We ran TASK on a 2D slab of YHBrI [R3m, rhombohedral] (1-layer) (remark: doubtful) and found that its conduction band minimum below the vacuum level is 2.2 eV.
When the (110) surface plane of Cs$_2$Ga$_2$As$_2$O [C2/m, monoclinic] (slab thickness = 7.6 Å) is calculated with HISS+SOC (remark: doubtful: it includes the strain energy of another functional's geometry), the γ$_{surf}$ is 0.3 J m⁻².
We ran r2SCAN+D3(BJ) on Cl substituting for S (next to 3 Sn) in HfSnSSe$_3$ [P3m1, trigonal] (substituted fraction x = 1/6) and found that its calculated largest eigenvalue gap in the neighborhood of the Fermi level is 0.339 eV and its calculated E$_{LUMO}$ − E$_{HOMO}$ is 0.000 eV.
We ran DFT (PBEsol) on Y2Pt3Al [P63/mmc] and found that its elastic modulus C$_{33}$ is 279.1 GPa, its elastic modulus C$_{44}$ is 45.12 GPa and its VRH Poisson's ratio is 0.293.
When CsK$_2$CdF$_5$ [Immm, orthorhombic] is calculated with DFT (PBEsol), the formation energy from the elements is -2.6 eV atom⁻¹.
We ran CHGNet 0.3.0 (machine-learned potential) on CuCo2As2O8 [P-1] (remark: without LO-TO splitting) and found that its highest Γ-point phonon frequency is 713 cm⁻¹.
We ran r2SCAN+rVV10 on a neutral Co vacancy (site 2 of 5) in Co$_7$Ge [Pmm2, orthorhombic] (Ge-rich environment, 32 atoms per supercell) (remark: doubtful: it includes the strain energy of another functional's geometry) and found that its defect formation energy is 1.4 eV.
When the (100) surface plane of PtNi$_6$Zn$_2$ [C2/m, monoclinic] (slab thickness = 11.3 Å) is calculated with vdW-DF, the calculated band gap E$_g$ is 0.0 eV.
We ran r2SCAN meta-GGA on Pd2NiAg3Sn2 [Pm] and found that its average DOS within approximately ±0.4 eV of the Fermi level is 0.453 states/eV per atom.
When FeAlO4 [I41md] is calculated with PET-OMat-S (machine-learned potential) (remark: not the ground state), the lowest Γ-point phonon frequency excluding acoustic modes (imaginary reported as negative) is 81.25 cm⁻¹.
When Bi substituting for Te in KHgTlTe [F-43m, cubic] (substituted fraction x = 1/8) is calculated with r2SCAN meta-GGA, the lattice parameter a is 8.164 angstrom, the average bond length at the dopant site (8 nearest neighbors) is 3.588 angstrom and the volumetric strain based on volume per atom is -0.378 %.
We ran vdW-DF3-opt2 on the (110) surface of NaSnF2Cl [P21/m] (10.0 Å film) (remark: doubtful: it includes the strain energy of another functional's geometry) and found that its γ$_{surf}$ is 0.4 J m⁻².